DFT results

## surface obtained by adsorbing 12.0 HBr per nm² on bare a-InGaZnO<sub>4</sub>, in-plane supercell area: 1.16 nm2
r2SCAN+rVV10 results
remark: a rebuilt layer, which a real surface needn't reach; from a provisional projection; one patch of a glass that a learned potential made
mean ICOHP of the intact back bonds to O before the modification (surface Ga bonded to 1 Br of the added atoms): -5.67 eV
mean ICOHP of the intact back bonds to O after the modification (surface Ga bonded to 1 Br of the added atoms): -5.54 eV